{"compound": "Ruddlesden-Popper Sr3Ti2O7 with 2 Al for Ti and 1 O vacancy in 2 formula units", "system": "lowest arrangement found, stress-free, space group Cmmm, the ideal Ruddlesden-Popper cell's axes a ≤ b", "method": "PBEsol", "remark": "the same calculation in PBEsol on the r2SCAN+rVV10 structure missed its lab check", "a-axis high-frequency permittivity ε∞": 4.43, "ε∞ (E ∥ b)": 4.43, "c-axis electronic dielectric constant": 4.52}
{"compound": "rutile TiO2/GeO2 (001) superlattice", "system": "1 and 3 cation planes in turn, stress-free, space group Cmmm, the ideal rutile cell's axes a ≤ b", "method": "PBEsol on r²SCAN+rVV10 geometries", "remark": "this method missed its lab check", "a-axis high-frequency permittivity ε∞": 4.95, "ε∞ (E ∥ b)": 4.95, "c-axis electronic dielectric constant": 5.61}